Simulation summary

- monoclinic Co₂Pt₅Ni₃ [C2/m]: OFR2 magnetic moment 0.80 Bohr magnetons per atom
- monoclinic GdRuO₄ [P2₁/c], (001)-oriented surface, 10.8 Å film: MS-B86bl (remark: not the ground state; doubtful) magnetic moment 1.22 Bohr magnetons per atom
- Sc3Mn2PdGe3 [Amm2], (010) surface, 11.3 Å film: r2SCAN meta-GGA (remark: not the ground state) magnetic moment 0.91 Bohr magnetons per atom
- Ta₂Nb, (10-10) slab, about 12 Å thick ({211} on the underlying cubic axes), with V for the outermost Ta: r2SCAN meta-GGA magnetic moment 0.52 Bohr magnetons per atom
- Fe5CoPd2Pt2 [Pmm2]: r2SCAN meta-GGA magnetic moment 1.90 Bohr magnetons per atom
- trigonal RbCoBiCl₆ [P312], (11-20)-oriented surface, 13.4 Å film: HISS magnetic moment 0.33 Bohr magnetons per atom
- trigonal CoNiCu₄ [P3m1], (11-20)-oriented surface, 5.0 Å film: HSE06 hybrid DFT magnetic moment 0.50 Bohr magnetons per atom
- FeCo8 [I4/mmm], (100) surface, 11.1 Å film: HSE06 hybrid DFT (remark: doubtful: the run may have ended in a false, metastable or unconverged electronic or spin state) magnetic moment 2.02 Bohr magnetons per atom
- tetragonal Mn₂Co [I4₁/amd], (001)-oriented surface, 5.2 Å film: DFT (PBEsol) (remark: not the ground state; doubtful: the cells may be in different spin or electronic states, so their differences needn't come from the stated change) magnetic moment 0.44 Bohr magnetons per atom
- Fe5Ir [P4/mmm], (101) surface, 10.7 Å film: r2SCAN+rVV10 magnetic moment 2.58 Bohr magnetons per atom
- V2WFe [Fm-3m], (110) surface, 6.2 Å film: DFT-LDA (remark: doubtful) magnetic moment 0.19 Bohr magnetons per atom
- tetragonal Mn₃Au₄ [I4/mmm], (110)-oriented surface, 9.3 Å film: DFT (PBEsol) (remark: not the ground state) magnetic moment 1.72 Bohr magnetons per atom